- MgZn3Se4 (space group P-43m), Pd_Mg, an ordered alloy: r2SCAN with HSE06 band edges ZPL for capture of a valence-band hole (initial charge state -1) 1.59 eV, lattice relaxation energy for hole capture by the -1 charge state 0.31 eV, mean phonon energy Eph for capture of a hole by the -1 charge state 17 meV, lower bound on the Huang–Rhys factor S for hole capture in charge state -1 18.2, classical activation energy for non-radiative capture of a hole by the defect with charge -1 1.34 eV, full width at half maximum of the emission band at 300 K for hole capture at charge -1 0.30 eV
- AlN (space group P63mc), Cd on Al's site at the threading screw (c-type) dislocation, Burgers vector [0001], line along [0001], lowest core structure found, one defect per 10.0 Å of line: DFT (r2SCAN) dNN(Cd), bulk, q = -1 2.17 angstrom, Löwdin partial charge of Cd in the bulk for the -1 charge state 1.56 e
- theta-Al2O3, Ga_Al–H_i complex, charge +1, C1 symmetry, local vibrational mode: the 3rd highest of 3, a bend or wag of H across its bonds to O and O: DFT (r2SCAN) mode kinetic energy fraction on the defect H 0.95, fractional contribution to the kinetic energy of the mode from one oxygen atom located 1.09 Å from the defect hydrogen 0.02
- clean TiN(100) surface, ordered monolayer of the thiol C6H5F9S (R-SH → RS* + ½ H2, R = 1H,1H,2H,2H-perfluorohexyl), 3.74 molecules per nm², 2 per cell: rev-vdW-DF2 (remark: not checked against measurements) average reaction energy per adsorbate (uncoated surface and gas as reference, negative = favourable) -1.55 eV, areal reaction energy ΔE/A (uncoated surface and gas as reference, ΔE < 0 favorable) -5.8 eV/nm², Φ_bare 3.19 eV
- aqueous-phase silicon–nitrogen bond hydrolysis assisted by H2SO4 in silicon nitride modeled as the Si(NH2)3-N(SiH3)2 cluster, 3 further explicit waters, etchant at 1 mol/L, its parts already together, associative path: r2SCAN-D4/SMD//B3LYP-D4 (remark: this method missed its lab check) free energy of the Si–N bond-breaking transition state TS4 relative to the isolated reactants at 25 °C -42.8 kJ mol⁻¹
- amorphous Ga2O3, O atom (bonded to 3 Ga; 3.97 Å from the defect) (the higher in shift of 2 such) at an O vacancy holding one H (charge -1; as H on metal; the missing O was bonded to 3 Ga; nearest metals Ga at 1.7 Å, Ga at 1.9 Å, Ga at 2.1 Å, Ga at 3.1 Å and Ga at 3.3 Å): DFT (r2SCAN) (remark: not checked against measurements; a learned potential made the glass; metals trap two of the electrons; includes a lasting rearrangement of the glass; without the cell's charged background, about 0.2 eV higher per unit of positive charge; with the core hole its sign may differ) O 1s binding energy shift without final-state effects, relative to the O average in the defect-free film 0.36 eV, initial-state oxygen 1s core-electron binding energy minus that of the same atom without the defect -0.14 eV
- free-standing (0001) film of 6 cation layers cut from hexagonal (P-3m1) La2O3, indexed on a 3.9 × 3.9 × 6.1 Å cell, 2×2 cell, bare, doped with 1 Si for La and 1 N for O per 53 Å² cell, dopants in the middle layers: r2SCAN on r2SCAN+rVV10 geometries (remark: not checked against measurements) solution energy (taking up α-cristobalite and NH3 and giving off hexagonal La2O3 and H2O) 3.377 eV per Si, absolute change on doping in the vacuum-level difference between the two faces 0.31 eV
- low quartz (SiO2), B_i, net spin 0 μB at charge -1 and 1 μB at charge -2, in a metastable form at charge -2: hybrid DFT (HSE06) E(2−/−) - E_VBM 7.54 eV, E_CBM - E(2−/−) 0.28 eV
- Pb monomer on Cu(100): RPBE (remark: the same calculation in r2SCAN+rVV10 missed its lab check on metal adatoms) adsorption energy relative to the free atom (negative = bound) -2.861 eV
- amorphous indium gallium oxide with an atomic In:Ga ratio of 1:2, In atom (bonded to 5 O; 3.82 Å from the defect) at an O vacancy holding one H (charge +1; as H on metal; the missing O was bonded to 2 In and 1 Ga; nearest metals Ga at 1.7 Å, In at 2.1 Å, In at 2.3 Å, Ga at 3.4 Å and Ga at 3.5 Å): HSE06 on r2SCAN geometries (remark: such values missed their lab check, which had only other elements; a learned potential made the glass) quadrupole coupling constant C_Q of ¹¹⁵In 159 MHz
- ZrSi2 (space group Cmcm), Al_Si, the lowest of the inequivalent sites, rich limits set by the pure elements or spontaneous vacancies, ignoring other compounds: RPBE on r2SCAN geometries (remark: not checked against measurements) defect formation energy of dissolved Al, Zr-rich chemical potentials, bulk Al reference -0.90 eV, defect formation energy of dissolved Al, Si-rich chemical potentials, bulk Al reference -0.07 eV
- O2(ad) → 2 O(ad) on the dmbd-precovered Ru(10-15) surface, 1.2 dmbd per nm², 1.69 nm² cell, dmbd: 2,3-dimethylbutadiene: harmonic transition-state theory on optB88-vdW//rev-vdW-DF2 (remark: the same calculation in rev-vdW-DF2 missed its lab check on clean surfaces' barriers; an adsorbed state may be short-lived; it may split as it lands) log10 kf(200 °C) in s⁻¹ 13.0, log10 kf(300 °C) in s⁻¹ 13.1, log10 kf(400 °C) in s⁻¹ 13.1